DFT results

When the reaction of WBr₅ with PH₃ to form W(PH₂)Br₄ and HBr in the gas phase is calculated with PW6B95-D3(BJ)//ωB97X-D3(BJ) (remark: the same calculation in ωB97M-V missed its lab check on transition metals' reaction enthalpies; strong spin-orbit coupling is left out), the heat of reaction ΔH at 298 K is 32.6 kJ/mol.

We ran DD-PBE0 on HSE06 geometries on substitutional Al on the Hf site complexed with substitutional N on the O site in ferroelectric orthorhombic hafnia (charge -1, spin 1/2, on the O site with 3 Hf at a mean 2.10 Å, about C1 symmetry, nucleus: O with 1 Al at 1.99 Å and 2 Hf at 2.01 to 2.12 Å, 2.63 Å from the atom with the most spin) (remark: the electron may be partly the host's own; the sign means little, as η is near 1) and found that its electric quadrupole interaction constant eQV_zz/h of O-17 is 1.65 MHz.

We ran PBEsol ΔSCF on r²SCAN+rVV10 geometries on an F atom (bonded to 2 Ga of the surface) of reacted SF6 (split into F3S (with no bond to the surface) and 3 × F (on Ga)) on clean (110) surface of GaAs (adsorption density 0.74 nm⁻²) (remark: not checked against measurements; other products may be lower) and found that its EB(F 1s) − EB(F 1s, F bonded to S in SF₆ gas) is -5.32 eV.

When h-BN-like GaN with 33.3% Gd substitution on the cation sublattice, layers constrained to be planar (Ga₃₂Gd₁₆N₄₈ SQS supercell, one configuration, coherent with wurtzite (0001) at 0% biaxial strain) is calculated with DFT-r2SCAN (remark: not checked against measurements), the energy above the wurtzite film is 344.4 meV per formula unit.

We ran DFT-r2SCAN on substitutional Y on the Ta site in TaSi₂ (tantalum disilicide) (space group P6₂22) (chemical potentials bounded by the elemental phases or spontaneous vacancy formation, competing compounds not considered) (remark: not checked against measurements) and found that its solution energy of Y under Ta-rich conditions, relative to bulk Y is 1.66 eV and its solution energy of Y under Si-rich conditions, relative to bulk Y is 0.28 eV.

We ran HSE06 + one-dimensional multiphonon theory on a Pt substitutional complexed with a F interstitial in Si (silicon) (total spin moment of 0 μB in the +1 charge state and 1 μB in the 0 charge state, with a metastable structure in the +1 charge state) (remark: from an extrapolated curve; other routes probably dominate; such values missed their lab check badly, and real capture can be far faster) and found that its electron capture cross section by direct multiphonon emission at room temperature for the defect in charge state +1 is 5.1e-20 cm², its electron capture cross section by direct multiphonon emission at 150 K for the defect in charge state +1 is 4.8e-22 cm², its electron capture cross section by direct multiphonon emission at 450 K for the defect in charge state +1 is 8.4e-19 cm², its Cn (300 K, direct multiphonon capture, defect charge q = +1 before capture) is 1.1e-12 cm³/s, its local Arrhenius activation energy of the electron-capture cross-section σn at about 300 K, trap charge +1 before capture is 0.19 eV and its direct multiphonon-emission cross section for valence-band hole capture at room temperature, q = 0 is 2.3e-20 cm².

When the etch step (*N)SiF3 + H2O(g) → *NH + SiF3(OH)(g) (H2O breaking the last Si-N back bond; once the site has reacted with 2 HF) on amorphous Si₃N₄ surface terminated with 4.3 NH₂ and 4.3 NH per nm² (scission of the 1.68 Å bond at the Si with starting bonds Si-F 1.57, 1.58, 1.59 Å and Si-N 1.68 Å, in-plane cell area 1.16 nm²) is calculated with HSE06-D3(BJ)//r²SCAN+rVV10 (remark: one patch of a glass that a learned potential made; one site of one small amorphous model; the reference surface relaxed to a lower form; the surface is metastable, as it has a lower form), the calculated band gap of the thin slab before the reaction step, including surface states is 4.86 eV, the position of the slab's highest filled level prior to reaction, with the vacuum level set to zero is -5.76 eV and the slab LUMO energy vs. vacuum before the reaction step is -0.90 eV.

When the reaction O-H* + Ga(tBu)3 → O-Ga(tBu)2* + isobutane (first ligand exchange) on hydroxyl-terminated β-Ga₂O₃(010), 5.8 terminal OH and 5.8 bridging OH per nm² (1.37 nm² supercell) is calculated with transition-state theory on rev-vdW-DF2//r²SCAN+rVV10 (remark: r2SCAN+rVV10 missed its lab check on barriers; a lower path may exist), the log10 of the surface reaction rate constant in s⁻¹, starting from the adsorbed state, at 100 °C is 2.0, the log10 of the surface reaction rate constant in s⁻¹, starting from the adsorbed state, at 200 °C is 4.3, the log10 of the surface reaction rate constant in s⁻¹, starting from the adsorbed state, at 300 °C is 5.8 and the log10 of the surface reaction rate constant in s⁻¹, starting from the adsorbed state, at 400 °C is 6.9.

We ran rev-vdW-DF2 on MoI4 adsorbed on Si-terminated tetragonal MoSi2(112) precovered with 4.0 N(CH3)2 per nm² (1.24 nm² cell) (remark: it may split as it lands) and found that its total net Bader charge summed over the adsorbate atoms is -0.23 e, its Δφ on adsorption is 0.84 eV and its top harmonic vibrational frequency of the adsorbed species is 249 cm^-1.

We ran r²SCAN on r²SCAN+rVV10 geometries on the adsorbed product of the step O-H* + SiMe3(NMe2) → O-SiMe3* + HNMe2 on α-Al₂O₃(0001) after hydroxylation, with 5.1 OH/nm² in terminal and 5.1 OH/nm² in bridging positions (adsorption density 0.73 nm⁻²) (remark: the product may have lower forms) and found that its adsorbate-induced vacuum level shift relative to the adsorbate-free surface is -0.12 eV.

When N₂(ads) on Ir(100) is calculated with optB88-vdW//rev-vdW-DF2 (remark: the same calculation in rev-vdW-DF2 missed its lab check on binding energies), the Gibbs free energy change on adsorption (harmonic) at 200 °C and 10 Pa is 0.41 eV, the Gibbs free energy change on adsorption (harmonic) at 300 °C and 10 Pa is 0.63 eV and the Gibbs free energy change on adsorption (harmonic) at 400 °C and 10 Pa is 0.85 eV.

We ran PBEsol ΔSCF on r²SCAN+rVV10 geometries on a C atom (in C5H5MgO3; bonded to H and 2 C; C-C 1.36 to 1.50 Å) of the adsorbed product of the step O-Mg(C5H5)* + O3 → O-Mg(C5H5O3)* (earlier: MgCp2 binds at O-H and loses Cp as CpH) on hydroxylated (111) surface of MgO with a bridging OH coverage of 13.1 nm⁻² (adsorption density 1.09 nm⁻²) (remark: not checked against measurements; the product may have lower forms) and found that its shift in carbon 1s binding energy from that of carbon bonded to H, 2 C and Mg in gaseous bis(cyclopentadienyl)magnesium is -3.06 eV.

We ran r²SCAN with a full core hole on an O atom (neighbours Zn at 2.07 Å (which has 5 O), In at 2.08 Å (5 O), In at 2.10 Å (6 O), In at 2.20 Å (6 O)) in a-In-Zn-O (cation ratio In:Zn = 5:1) (pristine, quenched model 1, 1 eV broadening, energies calibrated against the measured ZnO peak) (remark: such values missed their lab check; a learned potential made the glass) and found that its photon energy at which the O K-edge absorption cross section first reaches 0.25 Mb is 531.40 eV, its centre of gravity of the oxygen K-edge X-ray absorption spectrum over 528–548 eV is 538.79 eV, its X-ray absorption peak energy Ep (O K edge, 1st of 2 peaks) is 533.0 eV and its O K-edge NEXAFS peak energy (2nd peak out of 2) is 539.0 eV.

When the [TiCl(OH)(H₂O)₄]²⁺, H⁺/[TiCl(H₂O)₅]²⁺ couple in aqueous solution is calculated with ωB97M-V/C-PCM//B3LYP-D4 with no outer waters (remark: the same calculation in ωB97M-V/SMD missed its lab check), the standard electrode potential vs SHE is 0.77 V.

We ran DFT-r2SCAN on cleavage through a sheet of interstitial H in the (0001) plane of SiC (space group P63mc) (4H polytype, 6.1 H per nm² or 1 per 2 primitive cells of the plane, neutral cell, cut between atomic planes 1.89 Å apart, with Si outermost on one side and C on the other) and found that its traction at a rigid opening displacement of 0.25 Å is 22.1 GPa, its traction at a rigid opening displacement of 0.45 Å is 26.4 GPa, its traction at a rigid opening displacement of 0.5 Å is 26.5 GPa, its traction at a rigid opening displacement of 0.65 Å is 25.6 GPa, its traction at a rigid opening displacement of 0.9 Å is 21.8 GPa and its traction at a rigid opening displacement of 1.4 Å is 10.4 GPa.

When a C atom (in C6H17HfN2O; bonded to 3 H and C; one of 2 alike) of the adsorbed product of the step O-Hf(NEtMe)3* + H2O → O-Hf(NEtMe)2(OH)* + HNEtMe (earlier: Hf(NEtMe)4 binds at O-H and loses NEtMe as HNEtMe) on hydroxylated (1̄11) face of monoclinic-phase ZrO₂ bearing 4.5 bridging OH groups per square nanometer (adsorption density 0.75 nm⁻²) is calculated with r²SCAN ΔSCF on r²SCAN+rVV10 geometries (remark: its lab check passed, but had no case like this; the product may have lower forms), the EB(C 1s) (adsorbate-free surface E_vac = 0, calibrated to one experimental line) is 289.28 eV.